First-principles data

Q: What does ωB97M-V//ωB97X-D3(BJ) give for the gas-phase reaction Mo(cyclo[CH2CHCHCHCHCHCH])(CO)2 + B(OH)(OSiH3)2 → MoH(cyclo[CH2CHCHCHCHCHCH])(OB(OSiH3)2)(CO)2 (second reactant: a molecular model of boron's hydroxyl; surface modeled: silica) (remark: not checked against measurements)?
A: The reaction enthalpy at 298 K is -90.1 kJ/mol, the Gibbs energy of reaction at 100 °C and 1 bar is -17.5 kJ/mol, the Gibbs energy of reaction at 200 °C and 1 bar is 2.9 kJ/mol, the Gibbs energy of reaction at 300 °C and 1 bar is 23.3 kJ/mol and the Gibbs energy of reaction at 400 °C and 1 bar is 43.6 kJ/mol.